Simulation summary

crystal & symmetry & method & highest hole effective mass in any crystal direction [m₀] & splitting between the top two valence bands at the VBM [eV] & smallest splitting between the lowest and next conduction bands near the conduction band minimum [eV] & minimum splitting between the top two valence bands near the VBM [eV] \\
\hline
tetragonal CsInSe2 & I-42d & r2SCAN+rVV10 & 1.37 & 0.65 & 1.60 & 0.55 \\